Computed values

Measurements on CdTe0.2S0.8 (alloy, wurtzite, P63mc) find an optical gap of 2.0 eV (film, direct allowed transition, optical transmission). Within HSE06, ordered CdTe0.2S0.8 (I-4m2) is found to have a calculated Eg^dir of 1.38 eV, a calculated E_gap with SO coupling of 1.16 eV, a density of 4.98 g/cc and a decomposition energy (negative if stable) of 25 meV atom⁻¹.
Within r²SCAN+rVV10, Si2Te (Cmcm) is found to have a density of 3.92 g/cc, a decomposition energy (negative if stable) of 54 meV atom⁻¹, an E_coh per atom of 4.04 eV per atom and a total DOS at the Fermi energy of 0.08 per eV per atom.